Sn4Pb4Se2Te5S (C2/m) / r2SCAN / volume per atom: 31.3 Å³ per atom
Y2CoIr2Rh (C2/m) / WC / density of states N(E) averaged over approximately E_F ± 0.4 eV: 0.934 states/eV per atom